With HSE06, we obtain for P_i in Ga7AlAs8 in F-43m (an ordered alloy) a distance from the P atom to its nearest neighbour, Ga (charge +1) of 2.23 Å, a distance from the P atom to its nearest neighbour, As (charge 0) of 2.28 Å and a distance from the P atom to its nearest neighbour, Ga (charge -1) of 2.25 Å.